Computed values

Crystal  Space group  System  Method  0–0 transition energy for electron capture starting from charge state 0 [eV]  dFC (electron capture, initial charge state 0) [eV]  Average phonon energy ⟨ħω⟩ for electron trapping at a defect of charge 0 [meV]  Lower bound on the HR factor for electron capture at charge 0  Classical electron capture barrier for charge state 0 [eV]  PL band maximum ħω_max for radiative capture of a CBM electron in charge state 0 [eV]
TaBa3NaO6  R-3c  Na(Ba)  r2SCAN with HSE06 band edges  3.87  1.18  48  24.6  1.54  2.69